We ran RPBE on Fe2Co3Ni [Cm, no. 8] (remark: doubtful: it includes the strain energy of another functional's geometry) and found that its enthalpy of formation is 0.01 eV/atom.
We ran PBEsol on NaSbP2 [Fd-3m, no. 227] and found that its enthalpy of formation is 0.93 eV/atom.
We ran r2SCAN on GaAlN2 [P3m1] (remark: doubtful: it includes the strain energy of another functional's geometry) and found that its enthalpy of formation is -1.10 eV/atom.
When GdYO2 [R3m] is calculated with MACE-MPA-0 (machine-learned potential), the enthalpy of formation is -2.85 eV/atom.
When CuSe3 [P4/mmm, no. 123] is calculated with r2SCAN+D3(BJ) (remark: doubtful: it includes the strain energy of another functional's geometry), the enthalpy of formation is 0.15 eV/atom.
When Gd4EuGeSi2 [I4/mcm] is calculated with PBE+U, the enthalpy of formation is -0.60 eV/atom.
When In2GaSb3 [P3m1, no. 156] is calculated with PBEsol+D3 (remark: doubtful: it includes the strain energy of another functional's geometry), the enthalpy of formation is -0.06 eV/atom.
We ran PBEsol on HfSe2 [Pa-3] (remark: doubtful: it includes the strain energy of another functional's geometry) and found that its enthalpy of formation is -1.02 eV/atom.
When zinc-blende beryllium oxide is calculated with r2SCAN, the enthalpy of formation is -3.01 eV/atom. When BeO (α, P63mc) is measured, the formation enthalpy is -145.4 kcal/mol (298 K).
We ran BLYP on SiAl7 [P4/mmm] and found that its enthalpy of formation is 0.09 eV/atom.
We ran PBE+U on Mn2CoPO7 [Cm] and found that its enthalpy of formation is -2.03 eV/atom.
When CuSe (copper(II) selenide) [Pmmn, no. 59] is calculated with PBE+D3(BJ), the enthalpy of formation is -0.02 eV/atom. In the lab, CuSe (P63/mmc) shows a formation enthalpy of -39.5 kJ/mol (298 K).